Ba5Mg in P4/mmm, (110) surface, 6.1 Å film
functional: AM05
calculated electronic band gap: 0.00 eV

monoclinic Mg₃WO₆ in P2₁/c, #14
functional: DFT-HSE06
calculated electronic band gap: 4.74 eV

cubic Ba₂ZnIn in Fm3̄m, #225
functional: DFT-HSE06
calculated electronic band gap: 0.00 eV

YAuAgIn, (110) film, about 10 Å thick, with Cd for the outermost Ag
functional: TASK
calculated electronic band gap: 0.00 eV

tetragonal Cs₂TeCl₄Br₂ in I4/mmm, #139, (100) surface plane, slab thickness = 7.5 Å
functional: HISS
calculated electronic band gap: 3.69 eV

Y2Se3 in R-3c, (10-11) surface, 11.7 Å film
functional: DFT-HSE06
calculated electronic band gap: 2.73 eV

monoclinic AgNi₃In in C2/m, #12
functional: DFT-r2SCAN
calculated electronic band gap: 0.00 eV

monoclinic Cd₅Pb₃Sn₂Se₄Te₆ in C2, #5
functional: DFT-HSE06
remark: doubtful
calculated electronic band gap: 0.48 eV